First-principles data

Formula; Symmetry; Functional; Density of states within about 0.2 eV of the Fermi level [states/eV per atom]
MoTi2SiC4; P3m1; r2SCAN+rVV10; 0.316
Mo5RhAl2; P-4m2; hybrid DFT (HSE06); 0.557